DFT results

PbSi4C2Ge3 (space group R3m), biaxially strained by -1.2% in the (0001) plane / rev-vdW-DF2 / unit-cell edge length a: 3.268 Å / c: 55.82 Å / theoretical density: 5.419 g/cm3 / average nearest-neighbor distance: 2.160 Å / shortest Pb–X distance (X in the first shell): 2.560 Å / maximum distance from Pb to its first-shell neighbors: 2.560 Å